DFT results

Within r²SCAN, NiCoPt4 (P4/nmm) (superlattice with a 2 + 2 repeat) is found to have an atomic volume of 14 Å³/atom. Within PET-MAD-S 1.6 (machine-learned potential), ordered Os4Al0.5Ga0.5 (P4/n) (superlattice with a 2 + 2 repeat) is found to have an atomic volume of 14 Å³/atom. Within MACE-MPA-0 (machine-learned potential), Sn2Ge2SeSTe2 (Pc) (superlattice with a 2 + 2 repeat) is found to have an atomic volume of 28 Å³/atom. ordered NiZr0.5Ti0.5 (C2/m) (superlattice with a 2 + 2 repeat) was studied in PET-OMat-S (machine-learned potential), where its atomic volume equals 15 Å³/atom. Au2KP (I-42d) was studied in PET-OMat-S (machine-learned potential), where its atomic volume equals 32 Å³/atom. AlZnAuCuSc4 (P3m1) (superlattice with a 3 + 3 repeat) was studied in MACE-MPA-0 (machine-learned potential), where its atomic volume equals 19 Å³/atom. AlNb6Sb (F4_132) (superlattice with a 2 + 2 repeat) was studied in GGA-PBEsol, where its atomic volume equals 18 Å³/atom. CaLaCu2Ge4 (Amm2) was studied in HISS, where its atomic volume equals 20 Å³/atom. BeMgCa2Sb2H2 (P3m1) (superlattice with a 1 + 1 repeat) was studied in PET-MAD-S 1.6 (machine-learned potential), where its atomic volume equals 20 Å³/atom. Within HSE, GaAlAg2O4 (R-3m) (superlattice with a 2 + 2 repeat) is found to have an atomic volume of 12 Å³/atom. Within r²SCAN, ZnHg2SSe2 (Cmc21) is found to have an atomic volume of 26 Å³/atom. Within PET-OMat-S (machine-learned potential), CoIr2Mo (Ama2) is found to have an atomic volume of 14 Å³/atom. Ir4ZrY3 (P4/mmm) was studied in r²SCAN, where its atomic volume equals 19 Å³/atom. Within GGA-PBEsol, GaNiAuPt (P4/nmm) (superlattice with a 1 + 1 repeat) is found to have an atomic volume of 14 Å³/atom. Ni2FeTa (P4/mmm) was studied in PET-OMat-S (machine-learned potential), where its atomic volume equals 12 Å³/atom. Within r²SCAN, AuCuRb2C4 (P4/mmm) (superlattice with a 1 + 1 repeat) is found to have an atomic volume of 26 Å³/atom.